* triclinic Cu24AsSe6S5 (P1, no. 1): GGA-PBEsol atomic volume 15.4 Å^3/atom